DFT results

Calculations on the (110) surface of Au4Ag5 (I4/mmm) (6.1 Å film) with WC (remark: doubtful: the k-mesh, or the interpolation on it, may be too coarse) yield a density of states within about 0.2 eV of the Fermi level of 0.324 states/eV per atom.

Calculations on a (110) film of Yb2Si2O7 (about 11 Å thick) with rMS-RPBEl (remark: 4f levels left out) yield an electron affinity of 1.9 eV.